compound	space group	method	second-order elastic constant C24 [GPa]	second-order elastic constant C25 [GPa]	second-order elastic constant C26 [GPa]	second-order elastic constant C34 [GPa]	second-order elastic constant C35 [GPa]	second-order elastic constant C36 [GPa]
ScCrV2O6	P1	r2SCAN+U	-4.7	-2.4	-1.1	3.0	3.2	-2.7